Q: What does PBE0-D3(BJ) give for gaseous [SrCl2]2?
A: The closest Sr-Cl separation between the central atom and its ligands is 2.607 Å, the maximum Sr-Cl distance between the central atom and its ligands is 2.913 Å, the intrinsic atomic orbital charge on the central Sr is 1.77 e, the Bader charge of the central Sr atom is 1.63 e and the distance between the two central atoms is 3.583 Å.